First-principles data

r2SCAN predicts that Nb2CuSb3 in P-4m2 has an elastic tensor component C11 of 200 GPa, an elastic tensor component C12 of 97.5 GPa, an elastic tensor component C13 of 81.2 GPa, an elastic tensor component C33 of 237 GPa, an elastic tensor component C44 of 82.0 GPa and an elastic tensor component C66 of 120 GPa. r2SCAN gives Ca2CuGe2 in C2/m an elastic tensor component C11 of 111 GPa, an elastic tensor component C12 of 34.4 GPa, an elastic tensor component C13 of 29.8 GPa, an elastic tensor component C22 of 131 GPa, an elastic tensor component C23 of 34.1 GPa and an elastic tensor component C33 of 117 GPa. r2SCAN gives AgBSe2 in Pna21 an elastic tensor component C11 of 106 GPa, an elastic tensor component C12 of 65.0 GPa, an elastic tensor component C13 of 57.2 GPa, an elastic tensor component C22 of 122 GPa, an elastic tensor component C23 of 60.7 GPa and an elastic tensor component C33 of 116 GPa. r2SCAN gives CeNi2Si2 in I4/mmm an elastic tensor component C11 of 237 GPa, an elastic tensor component C12 of 68.9 GPa, an elastic tensor component C13 of 100 GPa, an elastic tensor component C33 of 227 GPa, an elastic tensor component C44 of 78.8 GPa and an elastic tensor component C66 of 62.0 GPa. r2SCAN+rVV10 gives SeSn6Te5 in C2/m an elastic tensor component C46 of 23.0 GPa. r2SCAN+rVV10 predicts that Ta2PdSe2S4 in C2/m has an elastic tensor component C44 of 17.3 GPa, an elastic tensor component C55 of 18.8 GPa, an elastic tensor component C66 of 12.1 GPa, an elastic tensor component C15 of 2.9 GPa, an elastic tensor component C25 of 4.1 GPa and an elastic tensor component C35 of 22.3 GPa. r2SCAN predicts that Sr4Pt2Ga3 in C2/m has an elastic tensor component C46 of -5.9 GPa. r2SCAN gives diaspore (aluminium oxyhydroxide) in Pnma an elastic tensor component C44 of 99.6 GPa, an elastic tensor component C55 of 121 GPa and an elastic tensor component C66 of 132 GPa.